r2SCAN+rVV10 run on monoclinic AgHg2GaTe4 [Pc] finished: ΔE_f = -0.22 eV atom⁻¹